Calculated properties

amorphous form of InGaZnO4, In atom (bonded to 6 O; 3.00 Å from the defect) at interstitial H (charge +1; as a hydroxyl; nearest metals In at 2.5 Å, Ga at 2.5 Å, Zn at 2.5 Å, In at 2.5 Å and In at 3.0 Å); LAK on r2SCAN geometries (remark: such values missed their lab check, which had only other elements; a learned potential made the glass); quadrupole coupling C_Q of ¹¹⁵In -189 MHz